DFT results

Interstitial Ni in wurtzite gallium mononitride [P6_3mc, #186] (charge +1, spin 1/2, about Cs symmetry, nucleus: Ga with 4 N at 1.93 to 1.95 Å, 3.84 Å from the atom with the most spin) was studied in HSE06 (remark: the isotropic part lacks core polarization), where its principal ⁶⁹Ga hyperfine value (smallest in size) equals -12.2 MHz, its principal ⁶⁹Ga hyperfine value (middle in size) equals -12.8 MHz and its principal ⁶⁹Ga hyperfine value (largest in size) equals -13.9 MHz.